Simulation summary

DFT (r2SCAN) run on WO2F2 (tungsten dioxydifluoride) (space group Pmc21, no. 26) finished: electronic permittivity by r2SCAN = 2.64
DFT (r2SCAN) run on In26GaP27 (space group F-43m, no. 216) finished: electronic permittivity by r2SCAN = 9.62
DFT (r2SCAN) run on ZnSiAsP (space group I212121, no. 24) finished: electronic permittivity by r2SCAN = 10.18
DFT (r2SCAN) run on hexagonal zinc metatitanate finished: electronic permittivity by r2SCAN = 5.31
DFT (r2SCAN) run on Mg3CdS4 (space group P-43m) finished: electronic permittivity by r2SCAN = 4.13
DFT (r2SCAN) run on Cu2CdGeS4 (space group I-42m) finished: electronic permittivity by r2SCAN = 8.18
DFT (r2SCAN) run on HfTi2O6 (space group C2/m, no. 12) finished: electronic permittivity by r2SCAN = 5.36
DFT (r2SCAN) run on In2TeS4 (space group I4/m, no. 87) finished: electronic permittivity by r2SCAN = 7.31
DFT (r2SCAN) run on ordered Ga0.25Al0.75As (space group P-43m, no. 215) finished: electronic permittivity by r2SCAN = 8.95
DFT (r2SCAN) run on defect chalcopyrite zinc aluminum selenide finished: electronic permittivity by r2SCAN = 5.71
DFT (r2SCAN) run on Sb2TeSe2 (space group R3m, no. 160) finished: electronic permittivity by r2SCAN = 25.58
DFT (r2SCAN) run on 6H-Ba3ZnSb2O9 finished: electronic permittivity by r2SCAN = 3.96